Simulation summary

[SevenNet-0 (machine-learned potential)] TiPtNiZn [I-4m2] (remark: doubtful: it relaxed to a cell whose proportions differ from the given one's by over 8%): C44 = 38.75 GPa, VRH Poisson's ratio = 0.428, longitudinal sound velocity vl (polycrystalline) = 4.210 km s⁻¹, S-wave velocity of the polycrystalline material = 1.490 km s⁻¹, Debye temperature from elastic wave velocities = 209.2 K
[HSE] Na2Ge4O9 [Pca21]: density = 4.309 g/cm³, mean nearest-neighbour distance = 1.815 Å, a-axis lattice constant = 16.26 Å, lattice parameter b = 4.775 Å, c lattice constant = 9.540 Å, average distance from the Na site to its first coordination shell = 2.265 Å; vs measured: Na2Ge4O9 (P63/m): density 4.41 g/cm³ (single crystal, 300 K)
[SevenNet-l3i5 (machine-learned potential)] NaTaO₂ [R3m]: C44 = 68.63 GPa, VRH Poisson's ratio = 0.306, longitudinal sound velocity vl (polycrystalline) = 6.177 km s⁻¹, S-wave velocity of the polycrystalline material = 3.264 km s⁻¹, Debye temperature from elastic wave velocities = 486.0 K
[GGA-PBEsol] Cr2Ti3O8 [C2/m]: mean atomic volume = 10.1 A^3/atom
[LDA] W₃S₂Se₂Te₂ [P3m1], biaxially strained by -1% in the (0001) plane (remark: doubtful: the gap is so narrow that the bands may be crossed or inverted): theoretical Eg (direct) = 0.326 eV
[GGA-PBEsol] TiGe₂O₆ [P-31m], same cell size and shape as ZrGe₂O₆: theoretical Eg (direct) = 2.138 eV
[PET-OMat-S (machine-learned potential)] RhNi₇ [Fm-3m], biaxially strained by -0.8% in the (001) plane: mean atomic volume = 11.2 A^3/atom
[r²SCAN] ilmenite-type CuVO₃ [R-3], ε_[0001] = +1.5%, uniaxial: mean atomic volume = 10.0 A^3/atom
[PET-OMat-S (machine-learned potential)] V3Fe [Pm-3n]: longitudinal sound velocity vl (polycrystalline) = 6.974 km s⁻¹, S-wave velocity of the polycrystalline material = 3.600 km s⁻¹, Debye temperature from elastic wave velocities = 516.7 K
[MACE-MPA-0 (machine-learned potential)] NbCoSi [Imma]: ΔEf = -0.60 eV/atom
[HSE] Pb₅Sn₂Te₇ [Immm], Immm configuration, 43% heteroatomic pairs (remark: doubtful: it includes the strain energy of another functional's geometry): energy difference ΔE with respect to the Immm arrangement having 48% dissimilar-atom pairs = 0.180 meV/atom
[PBEsol+U] GdC₂ (gadolinium dicarbide) [C2/c]: total magnetic moment per atom = 2.35 μ_B/atom
[PET-MAD-S 1.6 (machine-learned potential)] In₂SnF₆ [Fm-3m]: ΔEf = -2.32 eV/atom
[r²SCAN] CuBC₄N₄ (copper(I) tetracyanoborate) [P-43m], biaxially strained by +1% in the (110) plane: E(ε) − E(0) = 0.346 meV/atom, ⟨σ∥⟩ (tension positive) = 0.505 GPa
[TASK] Ag₂HgSiSTe₃ [Cm]: hole effective mass (harmonic mean over directions) = 0.267 mₑ
[GGA-PBEsol] Dy₄SnSiS₂ [I-4m2]: mean atomic volume = 23.7 A^3/atom